Task: estimate the r²SCAN result for Pd8SbP2 (space group C2/m).
Answer: formation energy -0.5 eV/atom

Q: What does r2SCAN+D3(BJ) give for I at the Se position (ISe) (site 3 of 4) in PtSSe (space group Cm) (12.5% I substitution)?
A: The lattice constant a is 22.25 Å, the lattice constant b is 3.648 Å, the lattice constant c is 6.318 Å, the mean distance from the doped site to its 3 nearest neighbours is 2.735 Å and the change in volume per atom is 2.931 %.

Task: estimate the HSE06 result for a neutral Ge vacancy in TlGeI3 (space group Pnma) (40-atom cell).
Answer: calculated widest gap near the Fermi level 1.937 eV and calculated gap between filled and empty levels 0.586 eV

Q: What does HSE06 give for a (110) slab of full-Heusler Sr2AuBi (t_film = 8.3 Å) (remark: doubtful: the gap is so narrow that the bands may be crossed or inverted)?
A: The calculated smallest direct gap is 0.257 eV.

Q: What does LDA give for a (001) slab of Hf2TiO6 (space group P4_2/mnm) (t_film = 4.7 Å)?
A: The calculated band gap is 2.1 eV.

Task: estimate the PBEsol result for a (001) slab of Sc6Ru5Ag (space group Immm) (t_film = 20.2 Å).
Answer: work function 4.1 eV

Task: estimate the HSE06 result for Bi at the In position (BiIn) in Ni3Sn-type Ti3In (1 out of 6).
Answer: substitution energy 0.0 eV

Q: What does r²SCAN give for a neutral Fe vacancy in RbFeSe2 (space group C2/c) (32-atom cell)?
A: The mean outward shift of the defect site's first shell of neighbours is -0.183 Å and the largest shift of a host atom is 0.776 Å.

Q: What does HSE06 give for a neutral Hg-on-Ni antisite in NiHg4 (space group Im-3m) (25-atom cell)?
A: The density of states within about 0.4 eV of the Fermi level is 0.215 states/eV per atom.

Task: estimate the HISS result for a (110) slab of rock salt ScSe (space group Fm-3m) (t_film = 21.0 Å) (remark: doubtful: it includes the strain energy of another functional's geometry).
Answer: surface energy 0.8 J/m2

Task: estimate the r²SCAN result for Y2C3N6 (space group C2/m).
Answer: mean electron effective mass 0.80 m_e

Q: What does HSE06 give for a (010) slab of CsRbPdS2 (space group Imm2) (t_film = 11.0 Å)?
A: The calculated band gap is 1.4 eV.

Q: What does MS-PBEl give for PtSn2 (space group P2_1/c)?
A: The density of states within about 0.4 eV of the Fermi level is 0.411 states/eV per atom.

Task: estimate the r²SCAN result for Cl at the O position (ClO) in LiNO3 (space group C2/c) (1 out of 18).
Answer: lattice constant a 8.197 Å, lattice constant b 4.857 Å, lattice constant c 5.793 Å, mean distance from the doped site to its nearest neighbour 2.177 Å and change in volume per atom 9.936 %

Q: What does r2SCAN+D3(BJ) give for Te4As3PS2 (space group Cm)?
A: The hole mass (harmonic mean over directions) is 0.318 m_e, the shear modulus (Hill average) is 17.93 GPa, the Young's modulus (Hill average) is 37.80 GPa, the highest zone-centre vibration of the computed cell is 293.0 cm⁻¹, the energy of mixing from Te2As2S and Te2P2S in the R-3m structure is 4.739 meV/atom and the Poisson's ratio (Hill average) is 0.054.

Task: estimate the PET-OMat-S (machine-learned potential) result for Sc6Sb2P (space group P-62m).
Answer: bulk modulus 81 GPa

Task: estimate the r²SCAN result for Nb3TaVN5 (space group Cm).
Answer: density 9.239 g/cm³, mean distance to the nearest neighbour 2.165 Å, lattice constant a 7.593 Å, lattice constant b 2.920 Å, lattice constant c 9.880 Å and β of the conventional cell 107.7 °

Q: What does HSE06 give for a (110) slab of Rb3BAs2 (space group C2/c) (t_film = 6.5 Å)?
A: The calculated smallest direct gap is 1.650 eV.

Task: estimate the rVV10 result for a neutral Sc-on-Sb antisite defect (ScSb) (site 2 of 5) in ScSb5Se3Te6 (space group P1) (supercell size: 30 atoms, reference: pure elements).
Answer: formation energy -2.9 eV

Q: What does PET-MAD-S 1.6 (machine-learned potential) give for ZnBi2F8 (space group C2/m)?
A: The bulk modulus is 73 GPa.

Task: estimate the r²SCAN result for a neutral Mg self-interstitial (Mg_i) in Mg3Y3PdCuAl (space group P3) (27-atom simulation cell).
Answer: density of states within about 0.4 eV of the Fermi level 0.615 states/eV per atom

Q: What does PBEsol give for the (010) surface of SrNiF4 (space group Cmc21) (14.3 Å film) (remark: not the ground state)?
A: The largest spin moment on one atom is 1.673 μB.

Q: What does PBEsol give for a film, in (110) orientation, of Fe5CoNi4 (~8 Å thick ({310} of the parent tetragonal lattice), outermost Fe replaced by Pd)?
A: The mean distance to the nearest neighbour is 2.428 Å, the height between the outermost atoms is 7.379 Å and the distance from a replaced site to the nearest atom of the rest of the film is 2.540 Å.

Task: estimate the PBEsol result for a (10-10) slab of BaMg2FeH8 (space group P-3m1) (t_film = 7.8 Å).
Answer: ionization energy 3.8 eV